amorphous Si0.59Mg0.21P0.13Ge0.07O1.86; r²SCAN+rVV10 (remark: a learned potential made the glass); gravimetric density 2.575 g/cm3; elastic modulus (E) 72.2 GPa; average cation CN 4.12; average bond distance 1.705 Å; ΔE_form -2.79 eV per atom
amorphous Si-N (34 at.% N, balance Si, density 2.657 g/cm³); r²SCAN+rVV10 (remark: a learned potential made the glass); elastic modulus (E) 167 GPa; mean coordination 3.64; average bond distance 2.017 Å; ΔE_form -0.462 eV per atom; hydrostatic pressure -0.40 GPa
amorphous Si0.62Ca0.38O1.62; r²SCAN (remark: a learned potential made the glass); static relative permittivity 7.44
amorphous Hf0.31Nb0.25W0.23Zr0.21O2.35; r²SCAN+rVV10 (remark: a learned potential made the glass); gravimetric density 6.214 g/cm3; elastic modulus (E) 85.6 GPa; average cation CN 5.92; average bond distance 2.023 Å; ΔE_form -3.06 eV per atom
amorphous Se0.51Ge0.32Sb0.12In0.05; r²SCAN with HSE06's shift (remark: a learned potential made the glass); optical constant n at 1550 nm 3.477
amorphous Ge16Te50S34; r²SCAN with HSE06's shift (remark: a learned potential made the glass); optical constant n at 1550 nm 3.483
amorphous silicon calcium oxynitride (Ca/(Si+Ca) = 0.23, N/(N+O) = 0.77); r²SCAN (remark: a learned potential made the glass); static relative permittivity 10.5
amorphous Ge0.64Zr0.21Ta0.09Bi0.06O2.02; r²SCAN+rVV10 (remark: a learned potential made the glass); gravimetric density 4.728 g/cm3; elastic modulus (E) 63.6 GPa; average cation CN 4.69; average bond distance 1.908 Å; ΔE_form -2.23 eV per atom
amorphous Te0.41Ge0.29Sb0.23In0.07; r²SCAN+rVV10 (remark: a learned potential made the glass); gravimetric density 5.748 g/cm3; elastic modulus (E) 31.2 GPa; mean coordination 3.11; average bond distance 2.767 Å; ΔE_form 0.0181 eV per atom
amorphous La52Al48 oxynitride with 29% N; r²SCAN+rVV10 (remark: a learned potential made the glass); gravimetric density 5.124 g/cm3; elastic modulus (E) 99.4 GPa; average cation CN 5.35; average bond distance 2.258 Å; ΔE_form -2.86 eV per atom
amorphous Co75Fe14Y11; r²SCAN (remark: a learned potential made the glass); gravimetric density 7.860 g/cm3; mean coordination 12.4; average bond distance 2.636 Å; ΔE_form 0.0295 eV per atom
glassy SiO<sub>2</sub>–ZrO<sub>2</sub>–Y<sub>2</sub>O<sub>3</sub> (82.1 mol% SiO<sub>2</sub>, 12.6 mol% ZrO<sub>2</sub>, 5.3 mol% Y<sub>2</sub>O<sub>3</sub>); r²SCAN with HSE06's shift (remark: a learned potential made the glass); calculated Tauc gap 5.83 eV; optical constant n at 633 nm 1.604
amorphous Ta55Mg45 oxide; r²SCAN with HSE06's shift (remark: a learned potential made the glass); calculated Tauc gap 4.86 eV; optical constant n at 633 nm 1.984
amorphous Zr0.43Ta0.37Hf0.13Si0.07O2.19; r²SCAN with HSE06's shift (remark: a learned potential made the glass); calculated Tauc gap 4.94 eV; optical constant n at 633 nm 2.105
amorphous Hf0.84Ti0.16Ox; r²SCAN (remark: a learned potential made the glass); static relative permittivity 20.9
amorphous Bi57Nb25Ti13Al5 oxide; r²SCAN with HSE06's shift (remark: a learned potential made the glass); calculated Tauc gap 3.57 eV; optical constant n at 633 nm 2.360
amorphous Hf0.65Ta0.2Al0.15O2.02; r²SCAN+rVV10 (remark: a learned potential made the glass); gravimetric density 8.489 g/cm3; elastic modulus (E) 144 GPa; average cation CN 6.07; average bond distance 2.051 Å; ΔE_form -3.51 eV per atom
amorphous Hf0.79Al0.21O1.9; r²SCAN+rVV10 (remark: a learned potential made the glass); gravimetric density 8.353 g/cm3; elastic modulus (E) 150 GPa; average cation CN 6.02; average bond distance 2.061 Å; ΔE_form -3.62 eV per atom
amorphous Ge0.47S0.32Se0.21; r²SCAN with HSE06's shift (remark: a learned potential made the glass); optical constant n at 1550 nm 2.992
amorphous silicon-nitrogen-hydrogen (63 at.% Si, 18 at.% N and 19 at.% H, density 2.310 g/cm³); r²SCAN with HSE06's shift (remark: a learned potential made the glass; this method failed a lab check: refractive index); optical constant n at 633 nm 3.460
amorphous Si0.59B0.23Ti0.18O1.89; r²SCAN+rVV10 (remark: a learned potential made the glass); gravimetric density 2.273 g/cm3; elastic modulus (E) 49.9 GPa; average cation CN 3.86; average bond distance 1.617 Å; ΔE_form -2.93 eV per atom
amorphous Ta0.48Hf0.29Ba0.23O2.01; r²SCAN with HSE06's shift (remark: a learned potential made the glass); calculated Tauc gap 4.93 eV; optical constant n at 633 nm 2.006
amorphous Si0.91Al0.09O1.96; HSE06 (remark: a learned potential made the glass); calculated band gap Eg including band-tail states 6.32 eV
amorphous Si38Se62; r²SCAN+rVV10 (remark: a learned potential made the glass); gravimetric density 3.198 g/cm3; elastic modulus (E) 15.8 GPa; mean coordination 2.76; average bond distance 2.297 Å; ΔE_form -0.363 eV per atom
amorphous Ti0.59La0.36Hf0.05O1.82; r²SCAN (remark: a learned potential made the glass); static relative permittivity 26.6
amorphous Ge-Se-Te (25 at.% Se and 25 at.% Te, balance Ge); r²SCAN+rVV10 (remark: a learned potential made the glass); gravimetric density 5.190 g/cm3; elastic modulus (E) 29.7 GPa; mean coordination 3.00; average bond distance 2.603 Å; ΔE_form -0.0218 eV per atom
amorphous Si0.54Mg0.29La0.11K0.06O1.56; r²SCAN+rVV10 (remark: a learned potential made the glass); gravimetric density 3.108 g/cm3; elastic modulus (E) 75.3 GPa; average cation CN 4.74; average bond distance 1.998 Å; ΔE_form -3.07 eV per atom
amorphous Ag18Sb7Se75; r²SCAN+rVV10 (remark: a learned potential made the glass); gravimetric density 5.465 g/cm3; elastic modulus (E) 22.7 GPa; average bond distance 2.595 Å; ΔE_form 0.0185 eV per atom
amorphous Si0.77La0.23O1.89; r²SCAN+rVV10 (remark: a learned potential made the glass); gravimetric density 3.334 g/cm3; elastic modulus (E) 64.1 GPa; average cation CN 4.56; average bond distance 1.910 Å; ΔE_form -3.16 eV per atom
amorphous Sn71Ga18W11 oxide; r²SCAN with HSE06's shift (remark: a learned potential made the glass); calculated Tauc gap 3.01 eV; optical constant n at 633 nm 2.056
amorphous hafnium zirconium oxide (Zr/(Hf+Zr) = 0.08); r²SCAN (remark: a learned potential made the glass); static relative permittivity 20.9
amorphous Si56N39O5 at 2.488 g/cm³; r²SCAN with HSE06's shift (remark: a learned potential made the glass; this method failed a lab check: refractive index); optical constant n at 633 nm 2.699